Simulation summary

| compound | case | method | remark | excess stress per surface in the direction of the 5.04 Å cell edge (positive values tensile) [N/m] | half the slab's total excess 2D stress perpendicular to the 5.04 Å lattice vector (tensile positive) [N/m] | magnitude of the shear component of the excess stress per face along the 5.04 Å axis [N/m] |
|---|---|---|---|---|---|---|
| free-standing (001) slab of polar orthorhombic (Pca21) Hf₀.₅Zr₀.₅O₂ with 2 cation layers | polar axis c, Hf and Zr in alternate planes, 1×2 cell, with 1 × (O²⁻ added on the positive face and O²⁻ taken off on the negative face) per 53 Å² cell, faces named by its polarization as cut | r2SCAN+rVV10 | not checked against measurements; the film left that phase as it relaxed, and what it became depends on the search | -0.57 | 0.81 | 0.00 |